DFT results

PBEsol predicts that the band of the antisymmetric Si-Cl stretch of Cl bonded to Si (3 modes per cell) at the reacting site after the step O-SiMe3* + Si2Cl6 → O-Si(SiCl3)Cl2* + SiMe3Cl (earlier: SiMe3(NMe2) binds at O-H and loses NMe2 as HNMe2; SiCl3 = trichlorosilyl) on α-cristobalite SiO2(101) surface with 4.9 single silanol groups per nm² (cell area 1.6 nm²) (remark: not checked against measurements; the product may have lower forms; rough, from few k-points) has an infrared intensity (per cell, summed over both in-plane directions) of 310 km/mol. rev-vdW-DF2 predicts that the band of the bend of SiH bonded to three Si (4 modes per cell) at the reacting site after the step Si-H* + CoCp2 → Si-C5H5* + CoH(C5H5) on Si(100)-(2×1), with one H on each dimer atom (1.2 nm² cell) (remark: not checked against measurements; the product may have lower forms) has an infrared intensity (per cell, field normal to the surface) of 0.2 km/mol. r²SCAN+rVV10 predicts that the band of the rock of CH3 bonded to N (mixed with the antisymmetric deformation of CH3 bonded to N; the highest in wavenumber of 3 such; 4 modes per cell) at the reacting site after the step Hf(NMe2)4 → Hf(NMe2)3* + NMe2* on p(2×2) asymmetric-dimer phase of bare Ge(100) (cell area 1.3 nm²) (remark: not checked against measurements; the product may have lower forms) has an infrared intensity (per cell, field normal to the surface) of 16 km/mol. PBEsol predicts that the band of the symmetric C-H stretch of CH3 bonded to O (2 modes per cell) at the reacting site after the step N-H* + Si(nPr)(OMe)3 → N-Si(nPr)(OMe)2* + MeOH on β-Si3N4(0001) with 6.0 NH2 and 6.0 NH per nm² (1.5 nm² cell) (remark: not checked against measurements; the product may have lower forms; rough, from few k-points) has an infrared intensity (per cell, summed over both in-plane directions) of 110 km/mol. rev-vdW-DF2 gives the band of the C-H stretch of CH2 bonded to C and Ga (mixed with the C-H stretch of CH3 bonded to C; the higher in wavenumber of 2 such; one mode per cell) at the reacting site after the step O-H* + GaEt3 → O-GaEt2* + C2H6 on hydroxylated monoclinic HfO2(-111) with terminal and bridging OH densities of 2.3 and 2.3 nm⁻² respectively (cell area 1.3 nm²) (remark: not checked against measurements; the product may have lower forms) an infrared intensity (per cell, field normal to the surface) of 0.1 km/mol. PBEsol predicts that the band of the bend of OH bonded to Ga (the higher in wavenumber of 2 such; one mode per cell) at the reacting site before the step O-H* + TiCl4 → O-TiCl3* + HCl on amorphous InGaZnO4 with a surface OH density of 6.9 nm⁻² (cell area 1.2 nm²) (remark: not checked against measurements; one small patch, and a learned potential made the glass) has an infrared intensity (per cell, field normal to the surface) of 21 km/mol. r²SCAN+rVV10 predicts that the band of the antisymmetric Mo-F stretch of F bonded to Mo (mixed with the bend of OH bonded to two Al; the higher in wavenumber of 2 such; 2 modes per cell) at the reacting site after the step O-H* + MoF6 → O-MoF5* + HF on hydroxylated α-Al2O3(0001) (15.3 bridging OH/nm²) (cell area 1.4 nm²) (remark: not checked against measurements; the product may have lower forms; less sure, as it couples to atoms that were held) has an infrared intensity (per cell, field normal to the surface) of 48 km/mol. PBEsol predicts that the band of the O-H stretch of weakly hydrogen-bonded OH bonded to two La (mixed with the O-H stretch of OH bonded to three La; one mode per cell) on hydroxylated h-La2O3(0001) slab carrying 10.0 OH groups per nm² (cell area 1.2 nm²) (remark: not checked against measurements; one of several forms of this termination) has an infrared intensity (per cell, field normal to the surface) of 0.1 km/mol. rev-vdW-DF2 predicts that the band of the antisymmetric Al-N stretch of NH bonded to three Al (9 modes per cell) on AlN(10-10) slab with a single H adsorbed on every top-layer N and a single OH on every top-layer Al (cell area 0.9 nm²) (remark: not checked against measurements) has an infrared intensity (per cell, field normal to the surface) of 3.9 km/mol. r²SCAN+rVV10 predicts that the band of the rock of CH3 bonded to three Mo (the higher in wavenumber of 2 such; one mode per cell) at the reacting site after the step InMe3 → InMe2* + Me* on pristine Mo(110) (cell area 1.1 nm²) (remark: not checked against measurements; the product may have lower forms) has an infrared intensity (per cell, field normal to the surface) of 0.0 km/mol. r²SCAN+rVV10 predicts that the band of the symmetric N-C stretch of CH3 bonded to N (3 modes per cell) at the reacting site after the step O-H* + Hf(NMe2)4 → O-Hf(NMe2)3* + HNMe2 on Si0.5Ge0.5(100) with OH bonded to each dimer's Si and H bonded to its Ge, alternating from side to side along the dimer row (cell area 1.2 nm²) (remark: not checked against measurements; one random arrangement of the alloy; the product may have lower forms) has an infrared intensity (per cell, field normal to the surface) of 100 km/mol. rev-vdW-DF2 predicts that the band of the less bonded S-H stretch of hydrogen-bonded SH2 bonded to Zn (one mode per cell) on H2S-covered zinc-blende ZnS(110) (one molecule per topmost Zn, degree of dissociation into SH and H equal to 1/3) (cell area 1.2 nm²) (remark: not checked against measurements) has an infrared intensity (per cell, field normal to the surface) of 1.4 km/mol. r²SCAN+rVV10 gives the band of the C-C stretch of CH bonded to two C and two Ru (mixed with the bend of CH bonded to two C and Ru; the higher in wavenumber of 2 such; one mode per cell) at the reacting site after the step RuCp2 → C10H9Ru* + H* (RuCp2 dissociates at a C-H bond of a ring) on pristine Ru(0001) (cell area 1.0 nm²) (remark: not checked against measurements; the product may have lower forms) an infrared intensity (per cell, field normal to the surface) of 0.1 km/mol. PBEsol gives the band of the symmetric Mo-O stretch of O bonded to Mo and two Ti (mixed with the Mo-O stretch of O bonded to Mo and Ti; one mode per cell) at the reacting site after the step MoO2Cl2 → MoO2Cl* + Cl* on clean TiO2(110) (rutile) (cell area 1.1 nm²) (remark: not checked against measurements; the product may have lower forms; less sure, as it couples to atoms that were held; rough, from few k-points) an infrared intensity (per cell, summed over both in-plane directions) of 570 km/mol.